InAlSb2 (Pmm2) by RPBE => near-Fermi-level density of states (DOS, window half-width ≈ 0.2 eV) 0.426 states/eV per atom, average v$_{F}$ 9.525 10⁵ m/s
ordered Zr$_{0.5}$Ti$_{0.5}$Se$_{2}$ (P$\bar{4}$m2), at 2 GPa by PBE+D3(BJ) (remark: doubtful) => near-Fermi-level density of states (DOS, window half-width ≈ 0.2 eV) 0.113 states/eV per atom
NiCo$_{3}$Si$_{8}$ (R$\bar{3}$m), at 4 GPa by LAK => near-Fermi-level density of states (DOS, window half-width ≈ 0.4 eV) 0.248 states/eV per atom
ordered Ge$_{0.3}$Si$_{0.7}$ (Imm2) by r²SCAN => harmonic average of the effective mass of holes over crystal directions 0.185 mₑ
rock-salt TiN, -4.5% biaxial strain in the (001) plane by LDA (remark: without LO-TO splitting) => highest-frequency Γ mode without LO–TO splitting 703 cm-1
antiperovskite Sc$_{3}$SnC by GGA-PBE => near-Fermi-level density of states (DOS, window half-width ≈ 0.2 eV) 0.505 states/eV per atom
TaNbRu$_{5}$Pt (Pmm2), -3% biaxial strain in the (001) plane by GGA-PBE => maximum first-shell bond length around ruthenium 2.796 Å, out-of-plane strain normal to (001) 3.456 %
Mo$_{2}$VSnS$_{8}$ (P$\bar{6}$m2) by LDA => near-Fermi-level density of states (DOS, window half-width ≈ 0.4 eV) 0.267 states/eV per atom, spin polarisation near the Fermi level -9.45 %, largest local spin magnetic moment μ$_{spin}$ 0.437 Bohr magnetons
roquesite (CuInS$_{2}$) by GGA-PBEsol => lattice parameter along the a axis 5.484 Å, cell parameter along the c axis 11.05 Å, ρ 4.845 g/cc, average nearest-neighbor distance 2.334 Å, min. NN distance for Cu 2.284 Å; vs expt.: a = 5.51, c = 11.05 Å (roquesite), density 4.75 g/cm³ (chalcopyrite)
Y$_{2}$InGaO$_{6}$ (P$\bar{6}$m2), at 12 GPa by GGA-PBEsol => volume 12.3 Å3/atom
Sc$_{2}$Co$_{2}$N$_{3}$Cl$_{3}$ (P$\bar{6}$m2) by revPBE (remark: not the ground state) => near-Fermi-level density of states (DOS, window half-width ≈ 0.2 eV) 0.791 states/eV per atom, spin polarisation near the Fermi level -41.24 %, largest local spin magnetic moment μ$_{spin}$ 2.176 Bohr magnetons
SnSi4C5 (R3m) by PET-MAD-S 1.6+D3(BJ) (machine-learned potential) (remark: without LO-TO splitting) => highest-frequency Γ mode without LO–TO splitting 944 cm-1